Computed values

Ar atom at the [1-210]-axis symmetric tilt grain boundary on the (10-12) plane of hcp Ru, solute swapped for a Ru atom 3.4 Å from the plane of the boundary, one per 0.69 nm² of boundary area; r²SCAN (remark: this method missed its lab check); segregation energy from a substitutional site in bulk Ru (negative if bound): -1.11 eV